Calculated properties

Ti2V2Au (I4/mmm) | DFT-r2SCAN | atomic volume: 15.3 Å^3/atom
Ta3Nb4 (I4/mmm), -2.4% biaxial strain in the (001) plane | DFT-HSE06 | atomic volume: 17.6 Å^3/atom